Compound & System & Functional & Remark & Binding energy (positive if bound) relative to 4 separate atoms of interstitial H 8.5 Å into the Si (Fermi level at the VBM of Si) [eV] \\
\hline
a Si vacancy with added 4 H near the interface of Si3N4 on Si(001) & 3.8 Å into the Si from interface 1 & DFT-r2SCAN & one site in one model; the defect moves or rebonds away from this site; includes a wider rearrangement of the stack; the carrier is trapped on other atoms nearby; not checked against measurements & 6.64 \\